Relaxed structures from a DFT study of these cases:
- a single Cu adatom on Ru(0001), with a quarter layer of O in hcp hollows (2×2)
- a 2-atom Cu cluster on Ru(0001), with a quarter layer of O in hcp hollows (2×2)
- a 3-atom Cu cluster on Ru(0001), with a quarter layer of O in hcp hollows (2×2)
- a 4-atom Cu cluster on Ru(0001), with a quarter layer of O in hcp hollows (2×2)
- a 5-atom Cu cluster on Ru(0001), with a quarter layer of O in hcp hollows (2×2)
- a 6-atom Cu cluster on Ru(0001), with a quarter layer of O in hcp hollows (2×2)

They can include metastable forms and reference structures, such as a clean host or a free molecule. Learned potentials proposed many of the starting structures, and made any amorphous part.

A slab (CuO4Ru64), relaxed in r2SCAN+rVV10 with the first 32 atoms held:
69
Lattice="10.788 0 0 -5.394 9.3427 0 0 0 26" pbc="T T F"
Ru -0.004 1.56 2
Ru 2.693 1.56 2
Ru 5.39 1.56 2
Ru 8.087 1.56 2
Ru -1.353 3.896 2
Ru 1.344 3.896 2
Ru 4.041 3.896 2
Ru 6.738 3.896 2
Ru -2.701 6.231 2
Ru -0.004 6.231 2
Ru 2.693 6.231 2
Ru 5.39 6.231 2
Ru -4.05 8.567 2
Ru -1.353 8.567 2
Ru 1.344 8.567 2
Ru 4.041 8.567 2
Ru 1.344 0.781 4.126
Ru 4.041 0.781 4.126
Ru 6.738 0.781 4.126
Ru 9.435 0.781 4.126
Ru -0.004 3.117 4.126
Ru 2.693 3.117 4.126
Ru 5.39 3.117 4.126
Ru 8.087 3.117 4.126
Ru -1.353 5.453 4.126
Ru 1.344 5.453 4.126
Ru 4.041 5.453 4.126
Ru 6.738 5.453 4.126
Ru -2.701 7.788 4.126
Ru -0.004 7.788 4.126
Ru 2.693 7.788 4.126
Ru 5.39 7.788 4.126
Ru -0.007 1.562 6.217
Ru 5.387 1.557 6.217
Ru -2.7 6.235 6.218
Ru 2.686 6.235 6.218
Ru 2.688 1.533 6.271
Ru 8.087 1.533 6.271
Ru -1.329 3.909 6.271
Ru 1.318 3.908 6.271
Ru 4.064 3.911 6.266
Ru 6.714 3.909 6.265
Ru -0.006 6.203 6.271
Ru 5.388 6.204 6.267
Ru -4.028 8.584 6.271
Ru -1.378 8.581 6.27
Ru 1.368 8.582 6.271
Ru 4.018 8.583 6.271
Ru 2.695 3.119 8.276
Ru 8.083 3.119 8.276
Ru -0.005 7.789 8.27
Ru 5.389 7.786 8.276
Ru 1.42 0.738 8.369
Ru 3.956 0.735 8.368
Ru 6.818 0.737 8.368
Ru 9.354 0.736 8.37
Ru -0.006 3.209 8.37
Ru 5.388 3.177 8.375
Ru -1.274 5.406 8.368
Ru 1.26 5.404 8.368
Ru 4.088 5.426 8.375
Ru 6.685 5.424 8.375
Ru -2.704 7.885 8.368
Ru 2.693 7.885 8.368
O 5.386 1.513 9.513
O -0.007 1.562 9.505
O -2.662 6.257 9.513
O 2.648 6.257 9.513
Cu 5.387 4.675 10.381

A slab (CuO4Ru64), relaxed in r2SCAN+rVV10 with the first 32 atoms held:
69
Lattice="10.788 0 0 -5.394 9.3427 0 0 0 26" pbc="T T F"
Ru -0.004 1.56 2
Ru 2.693 1.56 2
Ru 5.39 1.56 2
Ru 8.087 1.56 2
Ru -1.353 3.896 2
Ru 1.344 3.896 2
Ru 4.041 3.896 2
Ru 6.738 3.896 2
Ru -2.701 6.231 2
Ru -0.004 6.231 2
Ru 2.693 6.231 2
Ru 5.39 6.231 2
Ru -4.05 8.567 2
Ru -1.353 8.567 2
Ru 1.344 8.567 2
Ru 4.041 8.567 2
Ru 1.344 0.781 4.126
Ru 4.041 0.781 4.126
Ru 6.738 0.781 4.126
Ru 9.435 0.781 4.126
Ru -0.004 3.117 4.126
Ru 2.693 3.117 4.126
Ru 5.39 3.117 4.126
Ru 8.087 3.117 4.126
Ru -1.353 5.453 4.126
Ru 1.344 5.453 4.126
Ru 4.041 5.453 4.126
Ru 6.738 5.453 4.126
Ru -2.701 7.788 4.126
Ru -0.004 7.788 4.126
Ru 2.693 7.788 4.126
Ru 5.39 7.788 4.126
Ru -0.002 1.56 6.216
Ru 5.387 1.56 6.216
Ru -2.701 6.23 6.216
Ru 2.693 6.236 6.225
Ru 2.693 1.532 6.267
Ru 8.087 1.53 6.278
Ru -1.327 3.913 6.264
Ru 1.323 3.909 6.273
Ru 4.063 3.909 6.273
Ru 6.713 3.913 6.264
Ru -0.004 6.202 6.27
Ru 5.39 6.202 6.27
Ru -4.025 8.577 6.268
Ru -1.377 8.577 6.268
Ru 1.363 8.577 6.265
Ru 4.023 8.577 6.265
Ru 2.693 3.116 8.273
Ru 8.087 3.129 8.276
Ru 0 7.79 8.271
Ru 5.386 7.79 8.271
Ru 1.434 0.73 8.361
Ru 3.952 0.73 8.361
Ru 6.787 0.738 8.387
Ru 9.387 0.738 8.388
Ru -0.007 3.212 8.375
Ru 5.392 3.212 8.375
Ru -1.274 5.402 8.37
Ru 1.263 5.411 8.369
Ru 4.123 5.411 8.369
Ru 6.659 5.402 8.37
Ru -2.701 7.876 8.363
Ru 2.693 7.879 8.367
O 0.067 1.558 9.517
O 5.319 1.558 9.517
O -2.701 6.234 9.5
O 2.693 6.231 9.5
Cu 8.087 1.651 10.325
